r2SCAN + SOC gives YRbGeS4 in P21/m, monoclinic a valence-band spin splitting of 0.00 meV, a linear spin-splitting coefficient for holes of 0.00 eV Å, a CB spin splitting of 0.00 meV and a k-linear conduction-band spin-splitting coefficient of 0.00 eV Å.
r2SCAN predicts that Th3AuC in Cmcm has a volume-specific absorption cross-section σ_abs/V of a small sphere in H₂O (400–700 nm) of 18 μm²/μm³ and a volume-specific absorption cross-section σ_abs/V of a small sphere in H₂O (700–1350 nm) of 4.0 μm²/μm³.
r2SCAN+rVV10 shifted to the HSE06 gap gives FrAuCl4 in C2/c a refractive index extrapolated to infinite wavelength of 1.92, an ε_inf of 3.67, a refractive index at 589 nm of 2.00, a double refraction at long wavelengths of 0.256, a double refraction for 589 nm light of 0.324 and a νd of 12.
r2SCAN gives Al3PdHf3Ge2 in P-62m, hexagonal a product of resistivity and electron mean free path along the least favourable axis of 37.8 ×10⁻¹⁶ Ω m².
r2SCAN predicts that Sr2ZnO2Cl2 in I4/mmm has a computed minimum direct energy gap of 4.10 eV.
r2SCAN+rVV10 gives NiTeSe in P3m1 a formation enthalpy of -0.29 eV/atom.
r2SCAN+rVV10 gives Pb3O5Te in Cmc21, orthorhombic a formation enthalpy of -1.27 eV/atom.
r2SCAN+rVV10 predicts that C7H15BrN2O in P21 has a density-of-states mass of conduction electrons of 2.6 m_0, a CB effective density of states at room temperature of 1e+20 cm^-3, an energy of the next conduction band above the lowest one of 0.00 eV, a hole effective mass of 13 m_0, a hole DOS mass mdh of 13 m_0 and an effective density of states in the valence band at room temperature of 1.1e+21 cm^-3.
r2SCAN+rVV10 predicts that OsCs2Cl2F4 in Fmmm, orthorhombic has a principal EFG component Vzz at the Cs site of 7.80 ×10²¹ V/m², an asymmetry parameter η of the Cs EFG tensor of 0.37, a size of the Cs NMR quadrupolar coupling CQ of 0.647 MHz, a highest pure quadrupole resonance frequency of cesium of 0.137 MHz, a principal EFG component Vzz at the Cl site of 16.8 ×10²¹ V/m² and an asymmetry parameter η of the Cl EFG tensor of 0.28.
r2SCAN shifted to the HSE06 gap + SOC gives NpGaK2O6 in Fm-3m, cubic a refractive index extrapolated to infinite wavelength of 2.18, an ε_inf of 4.77, a refractive index at 589 nm of 2.34, a photon energy hν at the 1 per micron onset of direct absorption of 2.37 eV, a computed absorption edge offset above Eg of 0.01 eV and a photon energy hν at the 10 per micron onset of direct absorption of 3.43 eV.
r2SCAN predicts that Rh5MnSc4 in P4/mmm, tetragonal has a NN Mn–Rh separation of 2.70 Å and a NN Sc–Rh separation of 2.73 Å.
r2SCAN+U gives InNiKF6 in P-31c, trigonal a saturation magnetisation μ_0M_s of 0.16 T.
HSE06 gives Pb2Tl2Ge2O7 in P-3m1, trigonal a computed minimum direct energy gap of 3.59 eV, a computed band gap in the presence of spin-orbit coupling of 3.46 eV and a computed SOC-corrected minimum direct gap of 3.52 eV.
r2SCAN+rVV10 predicts that NaGaThCl6 in P42nm has a principal EFG component Vzz at the Na site of 0.084 ×10²¹ V/m², an asymmetry parameter η of the Na EFG tensor of 0.80, a size of the Na NMR quadrupolar coupling CQ of 0.210 MHz, a highest pure quadrupole resonance frequency of sodium of 0.116 MHz, a principal EFG component Vzz at the Ga site of 0.71 ×10²¹ V/m² and an asymmetry parameter η of the Ga EFG tensor of 0.58.
r2SCAN gives Zn2CoY in Cmcm, orthorhombic (remark: metallic, and in good metals electrons carry most of the heat) a Pugh's ratio B/G of 2.12, a longitudinal wave velocity of 4.33 km s⁻¹, a transverse elastic wave velocity vt of 2.33 km s⁻¹, a vm of 2.60 km s⁻¹, a Debye temperature of 301 K and an amorphous limit of the lattice thermal conductivity of 0.75 W m⁻¹ K⁻¹.
r2SCAN+rVV10 gives TlLi2RbBr6 in R3, rhombohedral a computed minimum direct energy gap of 1.77 eV and a computed band gap in the presence of spin-orbit coupling of 1.62 eV.
r2SCAN+rVV10 gives PbBa3Te4 in Pmmm, orthorhombic a density-of-states mass of conduction electrons of 1.1 m_0, a CB effective density of states at room temperature of 2.8e+19 cm^-3, an energy of the next conduction band above the lowest one of 1.03 eV, a hole effective mass of 0.87 m_0, a hole DOS mass mdh of 1.4 m_0 and an effective density of states in the valence band at room temperature of 4.3e+19 cm^-3.
r2SCAN gives Ga3Mo4Y2C3 in C2/c, monoclinic a plasma frequency of 2.15 eV, an rms electron group velocity at EF of 2.59 ×10⁵ m/s, a bulk resistivity × electron mean free path of 29.3 ×10⁻¹⁶ Ω m², an ωp,min of 1.94 eV, a maximum plasma frequency of 2.37 eV and a ρ0λ along the best axis of 24.3 ×10⁻¹⁶ Ω m².
r2SCAN predicts that Ti3P in I-4, tetragonal has an unscreened free-carrier plasma energy ħω_p of 1.43 eV, a lowest of the three principal unscreened plasma energies of 1.29 eV, a lowest plasmon energy of 19.06 eV, a LSPR quality factor −ε′/ε″ (λ = 633 nm) of 0.04, a solar absorptance of an opaque sample of 42 % and a T_vis of a 10 nm film of 23 %.
r2SCAN+rVV10 predicts that In2La5Te2 in Cmce, orthorhombic has a volume per atom of 33.2 A^3/atom.
r2SCAN gives Zn2CoY8 in Cm, monoclinic a volume per atom of 27.4 A^3/atom.
r2SCAN+U predicts that CuZn11Mo12O48 in P1 has an average Bader volume per Cu atom of 11.0 Å3, an average Bader volume per Zn atom of 9.1 Å3, an average Bader volume per Mo atom of 11.0 Å3 and an average Bader volume per O atom of 16.2 Å3.
r2SCAN+rVV10 gives PdAgCsBr6 in P312, trigonal an electron band mass of 5.00 m_0.
r2SCAN predicts that GaCo2 in I4/mmm, tetragonal has an ε2^inter(0.5 eV) of 36, an ε2^inter(0.75 eV) of 21, an ε2^inter(1 eV) of 17, an ε2^inter(1.25 eV) of 17, an ε2^inter(1.5 eV) of 12 and an ε2^inter(2 eV) of 13.